Simulation summary

Ni$_{5}$SrSi$_{2}$ in Immm, orthorhombic was studied in r2SCAN, where its theoretical electronic band gap equals 0.00 eV.
SnMgCa in P-62m, hexagonal was studied in r2SCAN, where its theoretical electronic band gap equals 0.00 eV.
Within HSE06, 6H-Ru$_{2}$CeBa$_{3}$O$_{9}$ is found to have a theoretical electronic band gap of 1.56 eV.
Ru6Ga5Sb in Immm was studied in HSE06, where its theoretical electronic band gap equals 0.00 eV.
Within HSE06, AlInZnS$_{4}$ in I-4, tetragonal is found to have a theoretical electronic band gap of 3.29 eV.
Within HSE06, Li2CaCeS4 in P2/m is found to have a theoretical electronic band gap of 2.07 eV.
RbTlC$_{2}$O$_{6}$ in C2/c, monoclinic was studied in HSE06, where its theoretical electronic band gap equals 3.31 eV.
Ge$_{3}$PO$_{4}$F$_{3}$ in R3, rhombohedral was studied in HSE06, where its theoretical electronic band gap equals 5.58 eV.
copper(II) molybdate-III was studied in r2SCAN, where its theoretical electronic band gap equals 1.14 eV.
Within HSE06, CuZn2WO6 in P21/c is found to have a theoretical electronic band gap of 3.37 eV.
Within r2SCAN, Bi$_{2}$NiZr$_{6}$ in P-62m, hexagonal is found to have a theoretical electronic band gap of 0.00 eV.
Within HSE06, C$_{11}$H$_{16}$Cl$_{2}$N$_{2}$OPd in C2, monoclinic is found to have a theoretical electronic band gap of 3.98 eV.